Computed values

Calculations on the reaction O-Hf(NMe2)3* + H2O → O-Hf(NMe2)2(OH)* + HNMe2 (co-reactant's ligand exchange; following O-H* + Hf(NMe2)4 → O-Hf(NMe2)3* + HNMe2; the grafted Hf is bonded to one O and one OH of the surface) on amorphous Ta2O5 with 4.7 OH per nm² (1.27 nm² cell) with RPBE//r2SCAN+rVV10 (remark: r2SCAN+rVV10 missed its lab check on barriers; a barrierless path may exist; a lower path may exist; one patch of a glass that a learned potential made; the starting surface has a lower form) yield an energy barrier measured from the adsorbed state of 0.05 eV and an energy of the transition state above the separated reactants of -0.08 eV. With r2SCAN+rVV10//rev-vdW-DF2, we obtain for solid Al2(tmeda)(Me)6 (molecular crystal, space group P21/c, 2 formula units per primitive cell) (remark: the same calculation in rev-vdW-DF2 missed its lab check on differences between like compounds; melting and decomposition are ignored) a decimal logarithm of the saturated vapour pressure in Pa at 100 °C of -0.6 and a decimal logarithm of the saturated vapour pressure in Pa at 150 °C of 1.6.